Ga$_4$HgSb$_4$Te [R3m] / DFT (r2SCAN) / cell volume per atom: 30.0 Å^3/atom